First-principles data

r2SCAN run on hexagonal Ba₅Ga₅Ge in P6̄m2 finished: real part of the relative permittivity at 633 nm = 4.5, imaginary dielectric function ε2(633 nm) = 20